GeLi2MoN4 (I-4) | SOGGA | effective mass of electrons: 0.60 m₀
LaBiGa2O6 (Imm2) | r²SCAN | effective mass of electrons: 0.51 m₀